RhAl (Pm-3m), Si migration by the vacancy mechanism, on Al's site, paired with a vacancy of Al
functional: RPBE on r²SCAN geometries
remark: not checked against measurements
solute–vacancy binding energy (positive = attractive): 0.28 eV

bare W(110), surface W atom (bonded to 10 W, and to C and Co of the adsorbate; level with the adsorbate-free surface's top heavy atom) beside the adsorbed product of the step CCTBA → CO* + C11H10Co2O5* (CCTBA dissociates at its Co-C bond), coverage 0.88 per nm²
functional: r²SCAN ΔSCF on r²SCAN+rVV10 geometries
remark: its lab check passed, but had no case like this; the product may have lower forms
E<sub>B</sub>(W 4f7/2) (E<sub>F</sub> = 0, calibrated to one experimental line): 31.18 eV
W 4f7/2 relative binding energy (substrate line set to zero): -0.21 eV
initial-state component of the W 4f7/2 binding energy shift with respect to the substrate line: -0.20 eV
final-state contribution to the W 4f7/2 core-level shift relative to the substrate peak: -0.01 eV

OSG network (SiCOH) of composition Si<sub>32</sub>C<sub>16</sub>O<sub>48</sub>H<sub>32</sub> whose bridging units are 25% CH<sub>2</sub>, reaction Si-C + HBr → Si-Br + H-C of one molecule with one Si-C bond, attack at the Si of one SiO2C2 unit, 1.87 Å bond picked for low final-state energy, leaving C attached to 2 H and 2 Si at 103°, 114° and 116° to this bond
functional: rev-vdW-DF2 on r²SCAN+rVV10 geometries
remark: not checked against measurements; the glass is a bond-switching model
pre-reactive complex energy relative to the separated reactants (free molecule and empty glass): -0.37 eV

single Mg adatom on diamond(111) passivated by one H per top-layer C atom
functional: transition-state theory on r²SCAN+rVV10
remark: this method missed its lab check on barriers; a barrier under about 0.01 eV isn't resolved; the prefactor is assumed, and may be tenfold off; only a scale, as the barrier is under 3 kT
hop frequency per pathway in the easiest direction at 25 °C: 6.2e+12 s⁻¹
hop frequency per pathway in the easiest direction at 100 °C: 7.8e+12 s⁻¹
hop frequency per pathway in the easiest direction at 250 °C: 1.1e+13 s⁻¹
hop frequency per pathway in the easiest direction at 400 °C: 1.4e+13 s⁻¹

Be-substituted 4H-SiC (P63mc, dopant concentration 7.6×10²⁰ cm⁻³, 1.56% of Si positions), neutral dopant in a periodic supercell, hexagonal site with 4 C neighbors, undoped r2SCAN lattice parameters, 3m site symmetry, without SOC
functional: LAK on r²SCAN geometries
remark: not checked against measurements; another form is close in energy, and other methods may prefer it; its carriers are neither clearly free nor bound; the valence band edge is ill-defined
calculated centre of gravity of the minority-spin impurity band in the band gap above the top of the valence band: 0.26 eV
calculated minority-spin in-gap impurity band minimum (energy above the VBM): 0.18 eV
calculated upper edge of the minority-spin impurity band in the gap, measured from the valence band maximum: 0.36 eV
band filling of the minority-spin impurity states in the gap: 0.0 %
fraction of the minority-spin in-gap impurity band localized on Be: 7 %
degree of localisation of the minority-spin in-gap impurity band on the atoms neighbouring Be: 35 %

GaP (gallium phosphide) (F-43m), recoil event initiated on the phosphorus sublattice, struck atom bonded to 4 Ga, 39.1 eV transferred, single event, 144 atoms per cell, 0 K, initial momentum along [0.32 -0.48 1], 26° off the direction to a bonded atom, Ga lying 2.1 Å downrange at a lateral offset of 1.0 Å
functional: r²SCAN molecular dynamics
remark: may be off, as a trajectory didn't conserve energy well
PKA displacement magnitude Δr(t = 38.16 fs): 3.69 Å
PKA displacement magnitude Δr(t = 58.14 fs): 4.91 Å
PKA displacement magnitude Δr(t = 88.44 fs): 5.56 Å
PKA displacement magnitude Δr(t = 130.88 fs): 5.84 Å
PKA displacement magnitude Δr(t = 194.32 fs): 6.25 Å
PKA displacement magnitude Δr(t = 289.85 fs): 7.27 Å

amorphous La<sub>2</sub>O<sub>3</sub> with one added Ru atom, net charge 0, mean of per-cell minimum-energy sites
functional: r²SCAN
remark: a learned potential made the glass; charge or spin leaves the guest in some cells
Bader partial charge of ruthenium: 0.25 e

bare rutile SnO2(110), reaction Sn* + 2 GaCl3(g) → [2 Ga in Sn's place, with 2 Cl adsorbed]* + SnCl4(g) at a top Sn atom (originally bonded to 5 O), 1.29 nm² cell
functional: HSE06-D3(BJ)//r²SCAN+rVV10
remark: not checked against measurements; sensitive to the slab's thickness; the new atom lies far from the old one's site
conversion-step reaction energy (negative = exothermic): -2.68 eV

Cu(111) (clean surface), C atom (bonded to H, N and 2 C; one of 2 alike) of intact adsorbed (di-sec-butylamino)silane, at a coverage of 1.14/nm²
functional: r²SCAN ΔSCF on r²SCAN+rVV10 geometries
remark: its lab check passed, but had no case like this; the hole is probably overscreened in this small cell
E<sub>B</sub>(C 1s) (E<sub>F</sub> = 0, calibrated to one experimental line): 285.68 eV

Al(CH<sub>3</sub>)<sub>3</sub> on the Al-terminated (110) surface of Al<sub>3</sub>Ta precovered with 7.2 Br/nm², supercell area of 1.4 nm²
functional: r²SCAN+rVV10//rev-vdW-DF2
remark: the same calculation in rev-vdW-DF2 missed its lab check on clean surfaces; the surface itself rearranges; the layer rearranges into a lower form than its reference; the layer has a lower arrangement that the search missed; may include a further rebuilding of the surface
E<sub>ad</sub> (negative = bound): -0.67 eV

S_Ir substitutional defect at the coincidence-site interface of IrAl(110) and Ta-terminated WC-structured TaN(0001), area per solute 1.14 nm², supercell with 9:16 surface cells, rotation angle 5.9°, in-plane strains in TaN of -0.4% and -4.2%
functional: r²SCAN
remark: not checked against measurements; an idealized interface, with no sites tried inside the TaN; the host has moments that may be an artifact; the conductor would break within itself first
free-surface segregation energy (substitutional, bulk IrAl reference, solute on the IrAl fracture face, negative = binding): -3.68 eV

interstitially incorporated Ge close to where the HfO<sub>2</sub>/SiO<sub>2</sub> stack meets a strained Si<sub>0.75</sub>Ge<sub>0.25</sub>(001) layer pseudomorphic to Si, 1.4 Å into the amorphous SiO2 from interface 4, the lower (001) face of Si0.75Ge0.25 against SiO2, bonded to 3 O at charge +2, bonded to 1 H + 1 O + 2 Si at charge 0
functional: HSE06
remark: one site in one model; shallow levels aren't counted; the defect moves or rebonds away from this site
stable charge state q for E<sub>F</sub> anywhere in the Si<sub>0.75</sub>Ge<sub>0.25</sub> band gap: 0.00 e

diamond cubic Si (Fd-3m), S on Si's site next to interstitial H, in its lowest form at each charge
functional: r²SCAN
defect relaxation volume for q = 0: 4.3 Å³
formation energy sensitivity to equibiaxial tensile strain in the (001) plane for the defect with charge 0, ∂E<sub>form</sub>/∂ε: -33 meV/%
lowest slope of formation energy vs. tensile strain among defect orientations, uniaxial stress along [110], charge 0: -22 meV/%
highest slope of formation energy vs. tensile strain among defect orientations, uniaxial stress along [110], charge 0: -10 meV/%

the reaction Al(CH3)3* → Al(CH3)2* + CH3* on Al-terminated RuAl(100) precovered with 2.5 (EtCp) per nm², 1.61 nm² cell
functional: harmonic transition-state theory on rev-vdW-DF2
remark: this method missed its lab check on clean surfaces' barriers; the barrier may be far too high, as the path may not begin at the reactant's lowest pose; the saddle has no imaginary mode on a rigid slab; the layer rearranges into a higher form than its reference, and a lower one may exist; the search may have missed a lower arrangement of the layer
log10 k<sub>f</sub>(200 °C) in s⁻¹: 1.2
log10 k<sub>f</sub>(300 °C) in s⁻¹: 2.8
log10 k<sub>f</sub>(400 °C) in s⁻¹: 3.8

HfSiO<sub>4</sub> (hafnium silicate) (I4<sub>1</sub>/amd), point defect Bi<sub>Si</sub>
functional: DD-RSH-CAM
nearest-neighbour Bi–O distance, charge state -4: 2.26 Å
off-center displacement of Bi (charge state -4): 0.83 Å
nearest-neighbour Bi–O distance, charge state -5: 2.37 Å
off-center displacement of Bi (charge state -5): 1.03 Å

reaction MoBr<sub>4</sub>* + SiI<sub>3</sub>* → MoBr<sub>3</sub>* + SiBrI<sub>3</sub>* on Si-terminated hexagonal MoSi<sub>2</sub>(10-11)
functional: harmonic transition-state theory on rev-vdW-DF2
remark: this method missed its lab check on barriers; the surface itself rearranges; close to its periodic image, so may depend on the cell's size; the path's real top is probably higher; only an estimate, as no saddle converged; further bonds break past the saddle
log10(k<sub>rev</sub>/s⁻¹) at 300 °C, per site at unit coverages: 12.1

bare, unpassivated (-111) surface of the monoclinic polymorph of ZrO<sub>2</sub>, Cl atom (bonded to Cl, and to Zr of the surface) of intact adsorbed Cl2, at a coverage of 0.75/nm²
functional: r²SCAN+rVV10
remark: at best metastable, as a reacted form is lower
length of the Cl–Cl bond: 2.07 Å
Cl(adsorbate)-Zr(surface) bond distance: 2.68 Å
vertical offset Δz from the highest non-H atom of the pre-adsorption surface: 1.2 Å

the aqueous cleavage of the Ta-O bond of TaO(OH)2-OTaO(OH)2 (a cluster model of Ta2O5) by water, 3 further explicit waters, in pure water, hydrolysis
functional: ωB97M-V/C-PCM//B3LYP-D4
remark: this method missed its lab check; the change with temperature is unreliable; the metal has fewer neighbors than in many solids, so may react far more easily than its film; the metal may hold too few waters; ωB97M-V's barriers on metals are below measured ones; forms with a further bridge, which can be much lower, were left out
base-10 logarithm of the per-bond Eyring rate (s⁻¹) in neat water at 80 °C: 2.6
base-10 logarithm of the per-bond Eyring rate (s⁻¹) in neat water at 160 °C: 4.4

SiO<sub>2</sub>-covered Si(110), O atom (bonded to 1 B at 1.36 Å and 1 Si at 1.63 Å with an angle of 141°; bonded to the added B; 1.7 Å into the amorphous SiO2 from the interface) at a Si dangling bond (backed by two O and one Si) with B in place of the Si (charge 0; 1.0 Å into the amorphous SiO2 from the interface) in a stack
functional: HSE06 ΔSCF
remark: atoms' shifts narrowly missed their lab check; one small model of the interface
O 1s core-level shift with respect to the mean binding energy in the interior of a-SiO<sub>2</sub> without the defect: -0.35 eV

reaction N2H4* → 2 NH2* on Ru(0001) precovered with 1.3 cod per nm², 1.59 nm² cell, cod: 1,5-cyclooctadiene
functional: r²SCAN+rVV10//rev-vdW-DF2
remark: the same calculation in rev-vdW-DF2 missed its lab check on clean surfaces' barriers; the clean surface's cell may differ in width
TS energy shift, covered minus clean surface, gas-referenced: 0.42 eV

amorphous indium zinc oxide with an atomic In:Zn ratio of 2:1, In atom (with a share of the trapped electrons; neighbours O at 2.06, 2.14, 2.21 and 2.24 Å; nearest metal Zn at 2.73 Å; 5.04 Å from the defect) at interstitial H (charge -1; as a hydroxyl; nearest metals Zn at 2.3 Å, Zn at 2.4 Å, Zn at 2.7 Å, In at 2.7 Å and In at 3.0 Å)
functional: LAK on r²SCAN geometries
remark: such values missed their lab check, which had only other elements; a learned potential made the glass; it may ionize in a larger cell; metals trap two of the electrons, and in HSE06 such forms are almost never as stable as charge +1
¹¹⁵In quadrupole coupling C_Q (eQV_zz/h): 125 MHz
EFG asymmetry parameter η: 0.70

Hf<sub>0.5</sub>Zr<sub>0.5</sub>O<sub>2</sub>:(Sc,Mo) in the polar Pca2₁ phase, on 12.5% and 6.25% of cation sites respectively, zero stress, single Hf<sub>13</sub>Zr<sub>13</sub>Sc<sub>4</sub>Mo<sub>2</sub>O<sub>64</sub> SQS, single domain, axis 1 ∥ long axis, axis 3 ∥ P (fluorite reference)
functional: r²SCAN+rVV10
remark: not checked against measurements
e33 piezoelectric coefficient: -1.80 C/m2
e31 piezoelectric coefficient: -2.36 C/m2
e32 piezoelectric coefficient: -1.92 C/m2
e15 piezoelectric coefficient: -0.42 C/m2
e24 piezoelectric coefficient: 0.64 C/m2

cubic yttrium oxide (Ia-3), point defect Cu<sub>Y</sub>, charge -1, spin 1/2, on the Y site with 6 O at a mean 2.28 Å, about C1 symmetry, nucleus: O with 1 Cu at 2.13 Å and 3 Y at 2.24 to 2.34 Å, 2.13 Å from the atom with the most spin
functional: r²SCAN on HSE06 geometries
remark: in a test radical the isotropic part was over 25% off the all-electron value
isotropic ¹⁷O HFCC: -40.4 MHz
axial component of the ¹⁷O hyperfine tensor, (A∥ − A<sub>iso</sub>)/2: -17.0 MHz

adsorbed atomic I on Si-terminated, (112)-oriented tetragonal WSi<sub>2</sub> predosed with F to a coverage of 14.5 × 10¹⁴ atoms/cm², supercell area of 1.24 nm²
functional: rev-vdW-DF2
remark: the surface itself rearranges; the layer rearranges into a higher form than its reference, and a lower one may exist; an adsorbed state may be short-lived; the layer has a lower arrangement that the search missed; may include a further rebuilding of the surface
nearest surface Si distance from adsorbate I: 2.45 Å

AlN(10-10), with one NH2 on each top Al and one H on each top N, Zn atom (in C2H5Zn; bonded to C, and to 2 N of the surface) of the adsorbed product of the step N-H* + ZnEt2 → N-ZnEt* + C2H6, coverage 1.08 per nm²
functional: r²SCAN ΔSCF on r²SCAN+rVV10 geometries
remark: its lab check passed, but had no case like this; its calibration, in a metal, may not carry over; the product may have lower forms
binding energy E<sub>b</sub> of the zinc 2p3/2 level with respect to the vacuum level of the surface without adsorbates (calibrated to one measured line): 1026.10 eV

orthorhombic lead zirconate, point defect P<sub>i</sub>
functional: r²SCAN
nearest-neighbour P–O distance, charge state +5: 1.53 Å
nearest-neighbour P–O distance, charge state +3: 1.58 Å
nearest-neighbour P–O distance, charge state -1: 1.77 Å
nearest-neighbour P–Pb distance, charge state -3: 2.54 Å

Ir-Al compound IrAl (Pm-3m), vacancy-mediated migration of palladium, replacing iridium, with an iridium-site vacancy as its partner
functional: optB86b-vdW on r²SCAN geometries
remark: the same calculation in r2SCAN missed its lab check; an upper bound
activation energy of diffusion at a fixed vacancy concentration: 4.45 eV

third transition state in the aqueous cleavage of the Si-O bond of Si(CH3)(OH)2-OSi(OH)3 (a cluster model of a low-k organosilicate) by H3PO4 with H3O⁺, 3 further explicit waters, etchant at 1 mol/L, its parts already together, associative path; at this point: Si-O breaks
functional: ωB97M-V/SMD//B3LYP-D4
Si–O(leaving group) Wiberg bond index: 0.18
IAO charge on the central Si atom: 1.82 e
leaving-oxygen IAO charge: -0.88 e

interstitial hydrogen near the interface between Al<sub>2</sub>O<sub>3</sub> and Si(001), 0.5 Å into the amorphous Al2O3 from interface 1, the upper (001) face of Si against Al2O3, bonded to 1 O at charge +1, bonded to 1 Al at charge -1
functional: HSE06
remark: one site in one model; one charge is only metastable; its rebonding leaves an atom further out short of a bond; its depth differs with its charge; this method missed its lab check; includes rebonding
optical (vertical) transition level ε<sub>opt</sub>(0→+1) above the valence band edge of Si: 0.11 eV
Franck-Condon relaxation energy in charge state +1 after the vertical transition from 0: 1.03 eV
mass-weighted distortion ΔQ (+1/0): 8.7 amu^½ Å

Gd-substituted polar orthorhombic Hf<sub>0.25</sub>Zr<sub>0.75</sub>O<sub>2</sub> with Gd on 6.25% of cation sites and 1.56% of the O sites vacant to compensate it, cell and ions relaxed to zero stress, single Zr<sub>23</sub>Hf<sub>7</sub>Gd<sub>2</sub>O<sub>63</sub> SQS cell
functional: r²SCAN
remark: not checked against measurements
a-axis lattice constant: 5.294 Å
b lattice parameter: 5.081 Å
cell length c: 5.120 Å

gas-phase ion-pair formation e⁻ + AlMe(NMe2)2 → AlMe(NMe2)⁻ + NMe2⁺ (rearranged) + e⁻
functional: PBE0-D3(BJ)//ωB97X-D3(BJ)
remark: not checked against measurements
reaction threshold energy from thermochemistry at 0 K: 8.67 eV

clean Si0.25Ge0.75(001)-2×1, band of the bend of SiH bonded to two Ge and Si (2 modes per cell) at the reacting site after the step SiH2Cl2(g) → SiHCl2* + H* (at the two atoms of one dimer (bare Si and bare Si)), 2.5 nm² cell
functional: PBEsol
remark: not checked against measurements; the product may have lower forms
infrared band strength per cell for out-of-plane polarisation: 0.9 km/mol